First-principles data

1. 2H-SiC (P63mc): at 0 K, r2SCAN maximum r_ij^S 0.53 pm/V, max. n³r^S/ε (ε parallel to the field) 0.89 pm/V, constant-strain EO figure of merit n³r in the most favorable direction 9.5 pm/V